compound & symmetry & system & experiment & theory & remark & calculated band gap [eV] \\
\hline
SmCo2Ge2 & I4/mmm & (101) surface, 7.3 Å film & - & PBEsol+DMFT & 4f levels left out & 0.0 \\
Cr4Al(110) surface & I4/m & 13.6 Å thick layer & - & DFT-PBEsol & - & 0.0 \\
Mg5Rh6Bi & - & (010) film, about 13 Å thick ({110} on the underlying cubic axes), with Li for the outermost Mg & - & HSEsol & - & 0.0 \\
La3AuAl3Si2 & P-62m & (10-10) surface, 6.2 Å film & - & DFT-HSE06 & - & 0.0 \\
NbPt6Ni2 & - & film, in (100) orientation,, ≈11-Å-thick layer, indices in the ordered crystal's lattice basis & - & DFT-HSE06 & - & 0.0 \\
triiron silicide (Fe3Si) & P63/mmc & (0001) face, 8.1 Å thick layer & bulk Fe3Si (Fm-3m): band gap = 0 eV (metallic, no gap) & DFT-HSE06 & - & 0.0 \\
BaPdCl4 & Pbcn & (010) surface, 18.6 Å film & - & DFT-HSE06 & - & 3.2 \\
Ba3Ag2Sn2 & C2/m & - & - & HSE12 & - & 0.0 \\
Ti5Zn4Ga & P4/mmm & - & - & DFT-PBEsol & - & 0.0 \\
Cd5SSe4(100) surface & I-4m2 & 8.5 Å thick layer & - & HISS & - & 2.6 \\
In4Ga2SbP5 & C2 & - & - & HISS+SOC & - & 1.4 \\
RaI4(100) surface & P-1 & 17.4 Å thick layer & - & HISS & - & 2.8 \\
TiRh & - & film, in (001) orientation,, approximately 8 Å thick & - & vdW-DF3-opt1 & - & 0.0 \\
Pt4Ni5 & - & film, in (100) orientation,, thickness ≈ 8 Å, indexed as {110} in the underlying cubic cell, Fe substituted for the outermost Ni & - & HSEsol & - & 0.0 \\
Ba2CaTeO6 & - & (110) film, about 12 Å thick, with Se for the outermost O & - & DFT-PBEsol & - & 0.9 \\
YIrGe(110) surface & Pnma & 3.6 Å thick layer & - & DFT-r2SCAN & - & 0.0 \\